Simulation summary

HSE06 predicts that a tetragonal FeIr₃Ga₂(101) slab (space group #123) (5.7 Å film) has a work function Φ of 4.51 eV.